At the r2SCAN+rVV10 level, amorphous Ta48Hf26Al15Nb11 oxide (remark: a learned potential made the glass) shows a Cahill-Pohl minimum thermal conductivity at 300 K of 0.80 W/(m K), a Cahill-Pohl minimum thermal conductivity at high temperature of 0.87 W/(m K), a longitudinal speed of sound of 4.20 km/s and a transverse speed of sound of 2.30 km/s.
At the HSE06 level, amorphous Ga15Ge27Si7Se51 (at.%) (remark: a learned potential made the glass) shows a computed gap without tail states of 2.132 eV.
At the r2SCAN+rVV10 level, amorphous Zr60Mg40 oxide (remark: a learned potential made the glass) shows a harmonic heat capacity (500 K) of 0.644 J/(g K) and a harmonic heat capacity (600 K) of 0.665 J/(g K).
At the r2SCAN+rVV10 level, amorphous Sb43Ge26Te31 (remark: a learned potential made the glass; this method failed its lab check; its conductivities tend to be low) shows a Allen-Feldman thermal conductivity (100 K) of 0.155 W/(m K), a Allen-Feldman thermal conductivity (150 K) of 0.161 W/(m K), a Allen-Feldman thermal conductivity (200 K) of 0.164 W/(m K), a Allen-Feldman thermal conductivity (250 K) of 0.165 W/(m K), a Allen-Feldman thermal conductivity (400 K) of 0.166 W/(m K) and a Allen-Feldman thermal conductivity (500 K) of 0.166 W/(m K).
At the r2SCAN+rVV10 level, amorphous (Ta2O5)0.37(TiO2)0.493(HfO2)0.137 (remark: a learned potential made the glass) shows a Cahill-Pohl minimum thermal conductivity at 300 K of 0.84 W/(m K), a Cahill-Pohl minimum thermal conductivity at high temperature of 0.92 W/(m K), a longitudinal speed of sound of 4.37 km/s and a transverse speed of sound of 2.33 km/s.
According to r2SCAN, Cu22.5Nb22.5Ti22.5Zr22.5Co10 glass (at.%) (remark: a learned potential made the glass) has a harmonic heat capacity (100 K) of 0.228 J/(g K), a harmonic heat capacity (150 K) of 0.282 J/(g K), a harmonic heat capacity (200 K) of 0.307 J/(g K), a harmonic heat capacity (250 K) of 0.320 J/(g K), a harmonic heat capacity (300 K) of 0.327 J/(g K) and a harmonic heat capacity (400 K) of 0.334 J/(g K).
According to r2SCAN+rVV10, amorphous Si29Te39S32 (remark: a learned potential made the glass) has a mean Born charge (S) of -1.48 e, a mean Born charge (Si) of 2.20 e and a mean Born charge (Te) of -0.43 e.
According to r2SCAN with HSE06's shift, amorphous SiO2–TiO2 (90 mol% SiO2, 10 mol% TiO2) (remark: a learned potential made the glass) has a computed Tauc gap of 5.370 eV and a refractive index at 633 nm of 1.526.
At the r2SCAN with HSE06's shift level, amorphous Ge25Sb9Te5Se61 (at.%) (remark: a learned potential made the glass; this method failed a lab check: Tauc gap, between like materials) shows a computed Tauc gap of 1.573 eV.
According to r2SCAN+rVV10, amorphous Hf52Ta48 oxide (remark: a learned potential made the glass) has a harmonic heat capacity (500 K) of 0.332 J/(g K) and a harmonic heat capacity (600 K) of 0.343 J/(g K).
According to r2SCAN, amorphous (In2O3)0.587(SiO2)0.413 (remark: a learned potential made the glass) has a static dielectric constant of 12.877.
According to r2SCAN+rVV10, amorphous (SiO2)0.73(Na2O)0.124(BaO)0.146 (remark: a learned potential made the glass; this method failed its lab check; its conductivities tend to be low) has a Allen-Feldman thermal conductivity at 300 K of 0.640 W/(m K) and a thermal diffusivity at 300 K of 0.355 mm²/s.